Simulation summary

4H-SiC, (V_Si–N_C) defect complex, 4H polytype, charge 0, spin 3/2, on the hexagonal site of C and the quasi-cubic site of Si, about Cs symmetry, nucleus: Si with 4 C at 1.84 to 1.89 Å, 1.84 Å from the atom with the most spin, mean of 2 alike by r2SCAN on HSE06 geometries (remark: a state with opposed spins is lower; not HSE06's ground state; the isotropic part lacks core polarization) → isotropic ²⁹Si hyperfine coupling a 11.6 MHz, axial ²⁹Si hyperfine coupling b (A∥ = a + 2b) 0.09 MHz
amorphous In-Zn oxide (In:Zn = 1:1), In atom (neighbours O at 2.08, 2.09, 2.11, 2.13 and 2.16 Å; nearest metal Zn at 3.12 Å; 2.65 Å from the defect) at interstitial H (charge +1; as a hydroxyl; nearest metals Zn at 2.4 Å, In at 2.5 Å, Zn at 2.6 Å, In at 2.7 Å and Zn at 2.7 Å) by r2SCAN ΔSCF (remark: not checked against measurements; a learned potential made the glass; includes a lasting rearrangement of the glass; without the cell's charged background, about 0.2 eV higher per unit of positive charge) → core-level In 3d binding-energy shift (relative to its element's mean in the defect-free film) 0.20 eV
clean tungsten (110) surface, reaction MoO2Cl2 → MoO2Cl* + Cl* at a full inhibitor layer of acetic acid (bound by AcOH → C2H3O2* + ½ H2; 7.4 per nm²), 1.48 nm² of surface per supercell by r2SCAN+rVV10 (remark: not checked against measurements; from a constrained structure, not a true saddle; the inhibitors move aside, over an unknown barrier) → transition-state energy (relative to the separated reactants) 0.75 eV
InP (indium phosphide), Ge_In, +1 charge state, 1 × 10²⁰ defects per cm³, excluding phonon scattering by free carriers by HSE06 (partly with r2SCAN force constants) + T-matrix and Boltzmann transport (remark: the same calculation in r2SCAN missed its lab check on dopants that give free carriers; the defect's scattering is probably a little low) → lattice thermal conductivity at 300 K (free paths limited by boundaries to 20 nm) 4.11 W/(m K), lattice thermal conductivity at 300 K (free paths limited by boundaries to 100 nm) 9.96 W/(m K), lattice thermal conductivity at 300 K (free paths limited by boundaries to 1000 nm) 23.3 W/(m K)
adsorbed Si₂H₆ on the Si-terminated (011) facet of PtSi (axes chosen so that b < a < c) by rev-vdW-DF2 → longest Si-H bond length within the adsorbate 1.50 Å, Si-Si bond length within the adsorbate 2.35 Å
O-site F in amorphous In-Ga mixed oxide ([In]:[Ga] = 1:5), charge -1, as a fluoride ion, with two electrons trapped near it, with F bonded to Ga at 2.00 Å, Ga at 2.01 Å by r2SCAN meta-GGA (remark: a learned potential made the glass; in a larger cell the conduction band may take its electrons) → highest harmonic wavenumber of the defect's atoms, with the host held 374 cm-1, Bader charge of that F -0.81 e
clean Si(111)-2×2 with adatoms, band of the Si-H stretch of SiH bonded to four Si (one mode per cell) at the reacting site after the step BH3(g) → BH2* + H* (at an adatom and the nearest rest atom (bare Si and bare Si)), 1.5 nm² cell by DFT (PBEsol) (remark: the product may have lower forms) → harmonic wavenumber 2058 cm-1
the product complex of the gas-phase silylation Ni(CH2CHCH2)Cp + SiH2Cl2 → Ni(SiHCl2)Cp + CH3CHCH2, singlet by ωB97M-V//ωB97X-D3(BJ) (remark: not checked against measurements) → enthalpy at 298 K relative to the separated reactants -91.8 kJ/mol